Computed values

Within HSE06 hybrid DFT, wurtzite AlN co-doped with Mg (33.3% of cation sites) and V (16.7% of cation sites) (stress-free, Al24Mg16V8N48 SQS supercell, one configuration, monodomain) (remark: the same calculation in r2SCAN+rVV10 missed its lab check) is found to have a piezoelectric charge constant d31 of -5.4 pm/V and a piezoelectric charge constant d15 of -1.5 pm/V.